At the HSE06-D3(BJ)//r2SCAN+rVV10 level, the reaction O-Ta(NMe2)4* → O-Ta(NMe2)2(NMeCH2)* + HNMe2 (hydrogen transfer between ligands; following O-H* + Ta(NMe2)5 → O-Ta(NMe2)4* + HNMe2; the grafted Ta is bonded to one O of the surface) on SiO₂(101) (α-cristobalite, 4.9 single silanols/nm²) (1.63 nm² surface cell) shows a calculated E_LUMO − E_HOMO of the thin slab before the step (surface states counted) of 4.72 eV, an E_HOMO (slab, vs. vacuum, before reaction) of -5.68 eV, an E_LUMO of the slab vs. vacuum (before the step) of -0.96 eV, a calculated electronic gap of the thin slab model with its surface states in the TS structure of 4.10 eV, a calculated band gap of the thin slab after the reaction step (surface states included, any gas-phase product removed) of 4.98 eV and a vacuum-aligned highest occupied eigenvalue of the slab in the final state without any gas-phase product of -5.92 eV. At the r2SCAN level, amorphous Zn₂SiO₄ with one added La atom (charge state +3, averaged over the lowest-energy site in each cell) (remark: a learned potential made the glass) shows a Bader charge on the La atom of 2.27 e and a total magnetisation of 0.0 μ_B. At the RPBE on rescaled rev-vdW-DF2 geometries level, Sn in place of one Ti atom 0.8 Å below the Si/Ti-terminated TiSi(210) surface (axes b < c < a, Sn relaxes off the site) (remark: the same calculation in rev-vdW-DF2 missed its lab check on pure metals) shows an E_f(Sn_Ti) with μ_Sn from solid α-Sn and μ_Ti from solid Ti of 2.23 eV and an E_seg (vs. equivalent site 5.1 Å deep, negative when this site is preferred) of -2.31 eV. At the ωB97M-V/C-PCM//B3LYP-D4 level, the oxidation of the Cd–S bond in the CdS cluster model Cd(OH)(H₂O)₂-SH by Br₂ in aqueous solution (1 M etchant, +3 explicit H2O, multi-step oxidation) (remark: this method missed its lab check; the metal has fewer neighbors than in many solids, so may react far more easily than its film; the metal may hold too few waters; ωB97M-V's barriers on metals are below measured ones) shows an overall free-energy barrier ΔG‡ (25 °C, largest climb from the reactants or any earlier minimum) of 35.6 kJ mol⁻¹ and a log10 of the pseudo-first-order Eyring rate constant per bond in s⁻¹ at 25 °C and 1 mol/L etchant of 6.5. According to binary-encounter-Bethe (BEB) theory on G0W0 levels//ωB97X-D3(BJ), gaseous TiF2(OH)2 (name: difluorodihydroxotitanium) (remark: not checked against measurements) has a peak total electron-impact ionisation cross-section of 9.65 Å² and an electron impact energy at maximum σ_ion of 104 eV. According to r2SCAN, a Ga atom (with a share of the trapped electrons; neighbours O at 1.85, 1.93 and 2.03 Å; nearest metal Ga at 2.54 Å; 1.59 Å from the defect) at an O vacancy with one H 2.2 Å away (charge -1; as H on metal; the missing O was bonded to 2 Ga and 1 Zn; the metals nearest to the vacant site are Ga at 1.6 Å, Ga at 1.6 Å, Zn at 2.1 Å, Ga at 3.2 Å and Zn at 3.4 Å) in amorphous InGaZnO₄ quenched at 3 K/ps (remark: not checked against measurements; a learned potential made the glass; metals trap two of the electrons, and in HSE06 such forms are almost never as stable as charge +1; without the cell's charged background, about 0.2 eV higher per unit of positive charge; with the core hole its sign may differ) has an initial-state ΔBE(Ga 1s) vs. the Ga mean in the defect-free film of 0.26 eV and an initial-state Ga 1s core-level shift (CLS) from the same atom's binding energy in the pristine structure of 0.09 eV. At the rev-vdW-DF2 level, the band of the O-H stretch of OH bonded to two Hf (3 modes per cell) at the reacting site before the step O-H* + MoO2Cl2 → O-MoO2Cl* + HCl on hydroxylated monoclinic HfO₂(001) (bridging OH density 7.6 nm⁻²) (1.1 nm² supercell) shows an avg. bond length (stretching bonds) of 0.971 Å. At the r2SCAN molecular dynamics level, a recoil event initiated on the molybdenum sublattice of molybdenum disulfide (MoS₂) (2H, bonded to 6 S, 150-atom periodic cell, 0 K, lattice optimised with r2SCAN+rVV10, PKA direction about 3° off the backward extension of a bond, 42° from the closest bond, 47° off the c axis, path 1.3 Å from the S atom lying 3.8 Å ahead, E_R = 27.1 eV (single run)) shows a ΔE_pot at 5.93 fs (relative to the pristine crystal) of 2.37 eV, a ΔE_pot at 9.17 fs (relative to the pristine crystal) of 5.06 eV, a ΔE_pot at 14.51 fs (relative to the pristine crystal) of 8.53 eV, a ΔE_pot at 20.7 fs (relative to the pristine crystal) of 8.87 eV, a ΔE_pot at 29.83 fs (relative to the pristine crystal) of 9.83 eV and a ΔE_pot at 45.23 fs (relative to the pristine crystal) of 16.05 eV.